Calculated properties

We ran DFT-PBEsol on layered h-Al₀.₇₅Sc₀.₂₅N (constrained flat) with 18.8 cat.% Be and charge-compensating nitrogen vacancies (6.25% of N sites) (fully relaxed Al₂₇Sc₁₂Be₉N₄₅ supercell, one special quasi-random structure) (remark: not checked against measurements) and found that its lattice constant a is 3.371 Å and its lattice constant c is 4.213 Å. When an ordered monolayer of the alkene C10H20 (Si-H* + R-CH=CH2 → Si-CH2CH2R*, R = octyl) on H–Si(111) (one H on each surface Si) is calculated with r²SCAN+rVV10 on rev-vdW-DF2 geometries (remark: not checked against measurements; a small difference, which magnifies errors), the reaction energy per added molecule (on going from 3.13 to 3.91 per nm², negative if favourable) is -2.6 eV and the reaction energy per added molecule (on going from 3.91 to 5.21 per nm², negative if favourable) is -0.2 eV. We ran B2GP-PLYP-D3(BJ)//ωB97X-D3(BJ) on the gas-phase ion-pair formation e⁻ + AlH2(AsH3) → AlH(AsH3)⁺ + H⁻ + e⁻ (remark: not checked against measurements) and found that its thermochemical threshold energy at 0 K is 8.68 eV. When the reaction Al(EtCp)Cl* → AlCl* + (EtCp)* on Al/Ni-terminated NiAl(110) is calculated with optB88-vdW//rev-vdW-DF2 (remark: this method puts whole depositions too far uphill), the reaction energy (each species adsorbed separately) is 0.46 eV. We ran DFT (r2SCAN) on amorphous Ta₄N₅ with one Ta atom replaced by W (average over sites) (remark: not checked against measurements; a learned potential made the glass; some hops don't start from their lowest state; sites were chosen for an easy hop of the host's atom) and found that its binding energy to a neighbouring Ta vacancy (positive if they attract) is -0.23 eV, its barrier to hop into a neighbouring Ta vacancy is 1.09 eV and its activation energy of the vacancy hop relative to Ta's own (barrier difference less binding) is 0.41 eV. When a stack of α-In2Se3 (fourfold side down), α-In2Se3 (fourfold side up) and α-In2Se3 (fourfold side down) (bottom to top) in AbBcA BaCcB CaAbC stacking (sites lettered from the bottom, anions in capitals) is calculated with DFT (LDA) (remark: not checked against measurements), the lattice constant (fixed at the lone layer's) is 3.982 Å, the electrostatic potential step (vacuum above minus below) is -1242.0 mV and the out-of-plane 2D polarization (positive upward) is -10.997 pC/m. When O trapped at a vacancy of Si in rhodium monosilicide (RhSi) in Pnma (2 Si and 1 Rh around the O atom, energy to form the vacancy counted, O₂ gas as the O source, removed Si placed in a pure Si reservoir) is calculated with DFT (r2SCAN) (remark: not checked against measurements), the solution energy (without zero-point energy) is 1.52 eV and the solution energy (with zero-point energy) is 1.54 eV. We ran r²SCAN+rVV10 + transition-state theory with a kT/h prefactor on a Si DB with three O nearest neighbours near the interface of SiO₂/4H-SiC, polar faces (4.6 Å into the amorphous SiO2 from interface 1, the Si face, (0001), of 4H-SiC against SiO2, total charge 0, reaction: Si-H + HF → Si-F + H2) (remark: one path at one site in one model; not checked against measurements) and found that its log10 of the zero-point-corrected forward rate per second (at 125 °C) is -5.5, its log10 of the zero-point-corrected forward rate per second (at 400 °C) is 2.2, its log10 of the zero-point-corrected reverse rate per second (at 125 °C) is -21.8 and its log10 of the zero-point-corrected reverse rate per second (at 400 °C) is -7.4. We ran r²SCAN+rVV10 on Sc/Nb co-doped tetragonal HfO₂ (P42/nmc) with 6.25% Sc and 6.25% Nb on the cation sites (fully relaxed Hf₂₈Sc₂Nb₂O₆₄ supercell, one special quasi-random structure) and found that its mean Bader charge of Sc is 2.14 e, its mean Bader charge of Hf is 2.74 e, its mean Bader charge of Nb is 2.85 e and its mean Bader charge of O is -1.35 e. When AlMe2Cl adsorbed on Ge(110) with one H on each top Ge atom (adsorbed without dissociation, 0.74/nm²) is calculated with HSE06-D3//r²SCAN+rVV10 (remark: not checked against measurements), the adsorption energy (against half a free [AlMe2Cl]2 molecule) is 0.04 eV. When Au on Ta's site in amorphous Ta4N5 (mean over sites) is calculated with DFT (r2SCAN) (remark: not checked against measurements; a learned potential made the glass; only 1 site gave a value; sites were chosen for an easy hop of the host's atom), the barrier to hop into a neighbouring Ta vacancy is 1.01 eV. When the TaI₅* + SiCl₃* → TaI₄* + SiCl₃I* step on the (10-12) surface of TaSi₂ with Si termination is calculated with harmonic transition-state theory on RPBE//rev-vdW-DF2 (remark: the barrier may be far too high, as the path may not begin at the reactant's lowest pose; only an estimate, as no saddle converged; further bonds break past the saddle), the log10 of the forward rate constant in s⁻¹ (200 °C, per site at unit coverages) is 0.3, the log10 of the forward rate constant in s⁻¹ (300 °C, per site at unit coverages) is 2.4, the log10 of the forward rate constant in s⁻¹ (400 °C, per site at unit coverages) is 3.9 and the log10 of the backward rate constant in s⁻¹ (300 °C, per site at unit coverages) is -0.8.